Calculated properties

Q: What does HSE06 give for O vacancy near the amorphous La2O3/amorphous SiO2 interface (site in the amorphous SiO2 film, 3.3 Å off interface 1, CN = 2 (Si)) (remark: one site in one model; a metastable level; this method missed its lab check; includes rebonding)?
A: The E − EV of amorphous La2O3 for the vertical +2 → +1 transition is 4.05 eV, the Franck-Condon relaxation energy in charge state +1 after the vertical transition from +2 is 2.93 eV and the 1D configuration coordinate offset ΔQ, charge states +2/+1 is 5.5 amu^½ Å.